* Cu-Sn compound CuSn2 [No. 62]: PET-OMAD-S (machine-learned potential) formation energy from the elements -0.01 eV per atom
* Ti-Ru-Al compound Ti2Ru5Al3 [No. 10], (110) surface, 8.3 Å thick film: HISS near-Fermi-level density of states (DOS, window half-width ≈ 0.2 eV) 0.191 states/eV per atom
* Ba5Pb3O8 (barium lead oxide) [No. 107]: PBEsol+D3 (remark: doubtful) reciprocal of the direction-averaged inverse hole effective mass 1.112 m₀
* Rb2LiAlH6 (rubidium lithium aluminum hydride) [No. 225], substitutional cesium on the rubidium site, 1 of 8 replaced: B1WC calculated widest band gap in the vicinity of the Fermi level 3.199 eV, calculated energy of the lowest unoccupied state relative to the highest occupied state 3.199 eV